DFT results

clean Cu(111), Co atom (in C5H5Co; bonded to 5 C, and to 3 Cu of the surface) of the adsorbed product of the step Co(C5H5)(CO)* → Co(C5H5)* + CO* (earlier: CoCp(CO)2 dissociates at its bond to CO), surface coverage 1.14 nm⁻² by r2SCAN+rVV10 (remark: may be in another magnetic state; the product may have lower forms) → shortest bond length Co-C 2.10 Å, longest bond length Co-C 2.11 Å, shortest bond length Co-Cu (to the surface) 2.35 Å, longest bond length Co-Cu (to the surface) 2.36 Å, height above the adsorbate-free surface's top heavy atom 1.8 Å